First-principles data

The (010) surface plane of AuCuSn2 (space group Imm2, orthorhombic) (10.5 Å film) was studied in PET-OMat-S (machine-learned potential), where its surface energy equals 0.9 J/m2.